{"formula": "ordered Mg0.8Zn0.2S0.2Se0.8", "sg": "P1, #1", "xc": "PBEsol", "theoretical Eg [eV]": 2.37}
{"formula": "PtTl2Cl4Br2", "sg": "I4/mmm, #139", "case": "bismuth on the platinum site, site fraction 1/4", "xc": "OFR2", "remark": "doubtful: it includes the strain energy of another functional's geometry", "substitution energy [eV]": -0.52}
{"formula": "SrLaGa2", "sg": "P21/m", "case": "(010) surface, 10.8 Å film", "xc": "HSE12s", "theoretical Eg [eV]": 0.00}
{"formula": "Nb5Se4", "sg": "I4/m", "case": "(101) surface, 9.7 Å film", "xc": "PBEsol", "vacuum work function [eV]": 3.83}
{"formula": "Zn2SiO4", "sg": "I-42d", "case": "Ag substituting for Si, 1 in 8", "xc": "r2SCAN", "substitution energy [eV]": 12.34}
{"formula": "Al2CoFe4", "sg": "R-3m, #166", "case": "neutral antisite iron on the aluminum sublattice, 28-atom simulation cell, with respect to the elemental phases", "xc": "PBEsol", "E_f [eV]": 0.90}
{"formula": "GaIr2YSi", "sg": "P4/nmm, #129", "xc": "HSE12s", "DOS within ~0.2 eV of EF [states/eV per atom]": 0.461}
{"formula": "ordered GaP0.6As0.4 (100) surface", "sg": "Imm2, #44", "case": "7.8 Å thick layer", "xc": "rSCAN", "ionization potential [eV]": 5.54}
{"formula": "Cu3Pt", "sg": "Pm-3m, #221", "case": "iron on the platinum site, Fe doping level: 25%", "xc": "PBEsol", "a-axis lattice constant [angstrom]": 3.648, "mean dopant-site bond length (CN = 12) [angstrom]": 2.547, "relative change in volume per atom [%]": -1.478}
{"formula": "PtAs", "sg": "P-3m1", "case": "Ni substituting for Pt, 1 in 18", "xc": "HSE06", "DOS within ~0.4 eV of EF [states/eV per atom]": 0.338}
{"formula": "InCsBr3", "sg": "R-3, #148", "case": "neutral cesium-site vacancy, 30-atom simulation cell, with respect to the elemental phases", "xc": "r2SCAN", "E_f [eV]": 3.98}
{"formula": "ordered Li3As0.5Sb0.5", "sg": "P-6m2, #187", "case": "neutral interstitial fluorine atom, 24-atom simulation cell, with respect to the elemental phases", "xc": "PBEsol", "E_f [eV]": -4.09}